Computed values

At the r2SCAN+rVV10//rev-vdW-DF2 level, HBr on Mo(111) (remark: the same calculation in rev-vdW-DF2 missed its lab check) shows an E_ads (negative if bound) of -0.51 eV.
At the harmonic transition-state theory on r2SCAN+rVV10//rev-vdW-DF2 level, the reaction cyclo[C(CH(CH3)2)CHCH2C(CH3)CHCH]* → cymene* + H* on Ru(10-15) (cymene: p-cymene) (remark: the same calculation in rev-vdW-DF2 missed its lab check on barriers) shows a log10 k_fwd (s⁻¹) at 200 °C of 8.0, a log10 k_fwd (s⁻¹) at 300 °C of 8.9, a log10 k_fwd (s⁻¹) at 400 °C of 9.5 and a log10(k_rev/s⁻¹) at 300 °C, per site at unit coverages of 2.7.
According to B3LYP-D4/C-PCM, the second intermediate in the aqueous cleavage of the Si-Ge bond of SiH2(GeH3)-GeH3 (a cluster model of SiGe) by OH⁻ with N(CH3)4⁺ (3 further explicit waters, etchant at 1 mol/L, its parts already together, associative path; at this point: with the bond broken and a new group on the center) has a silicon–germanium separation along the bond to the leaving group of 7.618 Å, a new Si–O bond length of 1.661 Å and a ∠(new ligand–central atom–leaving group) of 46 degrees.
At the DFT (r2SCAN) level, a Ga atom (bonded to 4 O at 1.83 to 1.86 Å) in Ga-Zn-O in the amorphous phase (Ga:Zn at. ratio 1:1) (defect-free quenched configuration #2) (remark: such values missed their lab check; a learned potential made the glass; the sign means little, as η is near 1) shows a ⁷¹Ga quadrupolar coupling constant C_Q of 12.4 MHz and a quadrupole asymmetry parameter η of 0.99.
According to PBEsol on HSE06 geometries, a P_Ga center in zinc blende GaAs (charge +1, spin 1/2, about C3v symmetry, nucleus: As with 4 Ga at 2.45 Å, 7.99 Å from the atom with the most spin, mean of 6 alike) has a spin-up minus spin-down electron count in the atom's Voronoi cell of 0.004 electrons.
At the HSE06 on r2SCAN geometries level, an O atom (bonded to 1 In and 2 Ga; 3.40 Å from the defect) at interstitial H (charge -1; as a hydroxyl; nearest metals Ga at 2.4 Å, Ga at 2.5 Å, In at 2.6 Å, Ga at 2.7 Å and In at 2.9 Å) in a-InGaZnO (In:Ga:Zn = 1:4:1) (remark: such values missed their lab check; a learned potential made the glass; metals trap two of the electrons, and in HSE06 such forms are almost never as stable as charge +1; includes a lasting rearrangement of the glass) shows a ¹⁷O quadrupolar coupling constant C_Q of 3.84 MHz.
According to PBE0-D3(BJ)/SMD//B3LYP-D4 with no outer waters, the aqueous equilibrium [Zn(H2O)6]²⁺ + C2H7NO ⇌ [Zn(C2H7NO)(H2O)4]²⁺ + 2 H2O (ligand, in any protonation state: ethanolamine) (remark: the same calculation in ωB97M-V/SMD missed its lab check; the method's mean absolute error on like measurements is 8.8 log units) has a log10 of the association constant at 25 °C of 7.1.
According to CCSD(T)//ωB97X-D3(BJ), cleavage of the CN–H bond in gas-phase HCN (parent molecule: hydrogen cyanide) (remark: not checked against measurements) has a bond dissociation energy (BDE) at 0 K of 5.38 eV.
According to PBE0-D3(BJ)//ωB97X-D3(BJ), the reactant complex of the gas-phase abstraction Cu(acac)2 + H → Cu(CH3C(O)CHC(CH2)O)(acac) + H2 (triplet; acac: acetylacetonate) (remark: not checked against measurements) has an enthalpy at 298 K with respect to the infinitely separated reactants of -1.3 kJ/mol.
According to r2SCAN+rVV10, a free-standing (011) film of 2 cation layers cut from polar orthorhombic (Pmn21) HfO2 (indexed on a 3.4 × 5.1 × 3.8 Å cell, bare, faces named by its polarization as cut) (remark: not checked against measurements; the film left that phase as it relaxed, and what it became depends on the search) has an average M–O_2c bond length on the negative polar face of 1.97 Å, an average Bader charge of 2-fold cation-coordinated oxygen at the negatively polarized surface of -1.22 e, an average M–O_3c bond length on the negative polar face of 2.14 Å, an average Bader charge of 3-fold cation-coordinated oxygen at the negatively polarized surface of -1.34 e, an average M–O_4c bond length on the negative polar face of 2.19 Å and an average Bader charge of 4-fold cation-coordinated oxygen at the negatively polarized surface of -1.35 e.
According to HSE06 on r2SCAN+rVV10 geometries, Mg-Zr codoped zincblende AlN with 4.17% and 4.17% of the cations replaced, respectively (σ = 0, single SQS configuration, Al44Mg2Zr2N48) (remark: not checked against measurements) has a highest occupied level relative to that of the wurtzite phase, aligned at the anions of 0.53 eV and a conduction band minimum relative to that of the wurtzite phase, anion-aligned of -1.03 eV.
According to ωB97X-D3(BJ), gaseous SiF3(OH)⁻ (doublet, anion of: trifluoro(hydroxy)silane) (remark: the ion is at best metastable) has a Hirshfeld charge q(Si) of 0.18 e, a lowest F Hirshfeld atomic charge of -0.33 e, a Hirshfeld charge of the most positive fluorine atom of -0.29 e, a q_Hirshfeld(OH) of -0.26 e, a spin population (Hirshfeld) of the silicon atom of 0.71 and a minimum Hirshfeld spin population on any F atom of 0.03.